Ca2Rh3ZnGa4 (P-4m2)
functional: r2SCAN
mean Bader charge (Ca): 1.42 e
mean Bader charge (Rh): -1.10 e
mean Bader charge (Zn): -0.01 e
mean Bader charge (Ga): 0.12 e

Ba4PtIn (P21/m)
functional: r2SCAN
mean Bader charge (Ba): 0.97 e
mean Bader charge (Pt): -1.89 e
mean Bader charge (In): -1.97 e

Cr2Ti4O11 (P-1)
functional: r2SCAN+U
mean Bader charge (Cr): 1.88 e
mean Bader charge (Ti): 2.41 e
mean Bader charge (O): -1.22 e

SrRu2Sn2B (P4/mmm)
functional: r2SCAN
mean Bader charge (Sr): 1.35 e
mean Bader charge (Ru): -0.47 e
mean Bader charge (Sn): -0.07 e
mean Bader charge (B): -0.27 e

CaRhBi2 (Cmcm)
functional: r2SCAN+rVV10
mean Bader charge (Ca): 1.38 e
mean Bader charge (Rh): -0.82 e
mean Bader charge (Bi): -0.28 e

ScFeC (Cmmm)
functional: r2SCAN
mean Bader charge (Sc): 1.58 e
mean Bader charge (Fe): 0.16 e
mean Bader charge (C): -1.74 e

Mg2NiIr (P4/mmm)
functional: r2SCAN
mean Bader charge (Mg): 1.59 e
mean Bader charge (Ni): -0.97 e
mean Bader charge (Ir): -2.22 e

CoSiO3 (Pbca)
functional: r2SCAN+U
mean Bader charge (Co): 1.44 e
mean Bader charge (Si): 3.32 e
mean Bader charge (O): -1.59 e